First-principles data

Within r2SCAN+rVV10, a single Mo adatom on Cu(111) with a quarter monolayer of S (remark: this method missed its lab check on metal adatoms; the added element's arrangement is assumed) is found to have an adatom adsorption energy, E_ads = E(slab+atom) − E(slab) − E(atom) of -5.019 eV.